Crystal & Case & Functional & Remark & Absolute IR intensity A per cell (E-field perpendicular to the surface) [km/mol] \\
\hline
low-cristobalite SiO2(101) (single-silanol coverage: 4.9 nm⁻²) & band of the bend of OH bonded to Hf and Si (mixed with the Si-O stretch of OH bonded to Si; bend of OH bonded to Si; the higher in wavenumber of 2 such; 2 modes per cell) at the reacting site before the step Hf-O-H* + SiCl4 → Hf-O-SiCl3* + HCl (earlier: HfCl4 binds at O-H and loses Cl as HCl, then H2O replaces the grafted group's Cl with OH, releasing HCl (three times)), computational cell 1.6 nm² in area & r2SCAN+rVV10 & not checked against measurements & 17 \\